compound & system & theory & remark & result \\
\hline
near-interfacial V_O in an amorphous La2O3/HfO2 bilayer, both layers amorphous & 5.7 Å into the amorphous La2O3 from interface 1, at a site bonded to 4 La & HISS & one site in one model; a metastable level in HSE06; the glass itself may hold the carrier; the defect moves or rebonds away from this site; not converged with the cell's size; a lower structure may be missing; the same calculation in HSE06 missed its lab check & transition level above valence band of amorphous La2O3 (+2/0) 4.68 eV \\
an O vacancy with added H near the interface of amorphous La2O3 on amorphous SiO2 & 3.1 Å into the amorphous La2O3 from interface 1 & r²SCAN & one site in one model; the glass itself may hold the carrier; the same calculation in HSE06 missed its lab check & transition level above valence band of amorphous La2O3 (+1/0) 3.36 eV \\